DFT results

LAK on r²SCAN geometries predicts that an In atom (neighbours O at 2.06, 2.06, 2.07 and 2.09 Å; nearest metal Ga at 3.28 Å; 3.86 Å from the defect) at an O vacancy (charge +1; the missing O was bonded to 3 In; nearest metals In at 2.1 Å, In at 2.3 Å, In at 2.5 Å, Ga at 3.2 Å and Zn at 3.6 Å) in reduced-density amorphous InGaZnO₄ (ρ = 4.75 g cm⁻³) (remark: not checked against measurements; a learned potential made the glass; it may ionize in a larger cell; the isotropic part lacks core polarization; this form is never the stable one in HSE06) has an a_iso(¹¹⁵In) of 241 MHz, a smallest-magnitude eigenvalue of the In-115 hyperfine matrix of 240 MHz, a middle eigenvalue of the In-115 hyperfine matrix (ordered by magnitude) of 241 MHz and a principal value of A(¹¹⁵In) with the largest magnitude of 241 MHz.